Calculated properties

crystal & case & theory & remark & result \\
\hline
interstitial hydrogen near the Si$_{2}$N$_{2}$O/Si(001) heterointerface & 5.6 Å into the Si from interface 1, bonded to 2 Si at charge +1, bonded to 1 Si at charge -1 & HISS & one site in one model; a metastable level in HSE06; the same calculation in HSE06 missed its lab check & thermodynamic transition level ε(+1/0) relative to the Si valence band maximum 1.20 eV \\
Si vacancy with added 2 H near the interface of HfO2/SiO2 on Si(001) & 3.0 Å into the Si from interface 1, the upper (001) face of Si against SiO2 & HSE & one site in one model; one charge is only metastable; this method missed its lab check & thermodynamic transition level ε(+2/+1) relative to the Si valence band maximum -0.19 eV; thermodynamic transition level ε(+1/0) relative to the Si valence band maximum -0.05 eV; thermodynamic transition level ε(-1/-2) relative to the Si valence band maximum 1.44 eV \\
regular Si-Si bond with added H and F near the interface of SiO2 on Si(001) (model 3) & 1.6 Å into the Si from interface 1 & TASK & one site in one model; one charge is only metastable; the defect moves or rebonds away from this site; its depth differs with its charge; the same calculation in HSE06 missed its lab check & thermodynamic transition level ε(+1/0) relative to the Si valence band maximum -0.46 eV \\
interstitial H near the interfaces of ZrO$_{2}$ on an interfacial SiO$_{2}$ layer on Si(001) & 0.7 Å into the amorphous SiO2 from interface 2, the first interface of SiO2 with ZrO2, bonded to 1 O at charge +1, bonded to 1 Zr at charge -1 & TASK & one site in one model; its depth differs with its charge; the same calculation in HSE06 missed its lab check & thermodynamic transition level ε(+1/-1) relative to the Si valence band maximum 0.25 eV \\
oxygen vacancy with added fluorine near the interface between Si$_{4}$O$_{5}$N$_{2}$ and (001) silicon & 0.6 Å into the Si from interface 2 & TASK & one site in one model; the same calculation in HSE06 missed its lab check & thermodynamic transition level ε(+1/0) relative to the Si valence band maximum 0.18 eV; thermodynamic transition level ε(0/-1) relative to the Si valence band maximum 0.68 eV \\
a Si vacancy near the interface of Al2O3 on Si(001) & 3.0 Å into the Si from interface 2, the lower (001) face of Si against Al2O3, at a site bonded to 4 Si & HISS & one site in one model; one charge is only metastable; includes a wider rearrangement of the stack; not converged with the cell's size; an unsure charge correction; the same calculation in HSE06 missed its lab check & thermodynamic transition level ε(-2/-4) relative to the Si valence band maximum 1.55 eV; thermodynamic transition level ε(-3/-4) relative to the Si valence band maximum 1.47 eV \\
V_Si near the interface of Hf$_{0.5}$Zr$_{0.5}$O$_{2}$/SiO$_{2}$ on Si(001) & 7.2 Å into the Si from interface 1, the upper (001) face of Si against SiO2, at a site bonded to 4 Si & TASK & one site in one model; one charge is only metastable; a nearby site is lower; a lower state of another sort isn't counted; the same calculation in HSE06 missed its lab check & thermodynamic transition level ε(+2/+1) relative to the Si valence band maximum -0.41 eV \\
interstitial O near the interface of HfO2 on Si(001) & 0.6 Å into the Si from interface 2, the lower (001) face of Si against HfO2, bonded to 2 Si at charge 0, bonded to 1 Hf + 1 Si at charge -2 & HSE & one site in one model; one charge is only metastable; its rebonding leaves an atom further out short of a bond; its depth differs with its charge; this method missed its lab check & thermodynamic transition level ε(0/-2) relative to the Si valence band maximum 1.42 eV; separation of the Si conduction-band bottom from the 0/-2 charge-state transition level, E$_{CBM}$ − ε -0.29 eV; Fermi level above the amorphous HfO$_{2}$ VBM at which charge states 0 and -2 have equal formation energy 4.28 eV; conduction band minimum of amorphous HfO$_{2}$ minus the (0/-2) charge transition level 1.27 eV \\